DFT results

* strontium aluminum hydride SrAl₂H₂ in P3̄m1: r2SCAN bulk modulus B 45 GPa
* sodium lanthanum europium fluoride NaLaEuF₆ in P3: r2SCAN+U, with Eu²⁺ and U = 5 eV position of the lowest unoccupied 4f level (r2SCAN+U) 15.6 eV, top of the occupied 4f states (r2SCAN+U) 4.7 eV
* intermetallic Lu₃Co₈Zn in R3̄m: r2SCAN volume per atom 14.2 Å^3/atom
* VSBr in Pmmn: r2SCAN+rVV10 volume per atom 22.3 Å^3/atom
* WRe3N in P63mc: r2SCAN net magnetization 0.00 Bohr magnetons per atom
* barium cobaltate in R3̄m: r2SCAN net magnetization 0.40 Bohr magnetons per atom
* gallium chromium selenide GaCrSe₂ in R3̄m: r2SCAN (remark: the magnetic order is undecided) maximum local magnetic moment 3.11 μB, saturation magnetic polarisation Js 0.44 T, magnitude of the spin polarization at the Fermi level 86 %, energy by which FM order is favored over the best competing order 0.0 meV per magnetic atom
* strontium calcium iridium hydride SrCaIrH₅ in P4/nmm: HSE06 theoretical Eg^dir 1.32 eV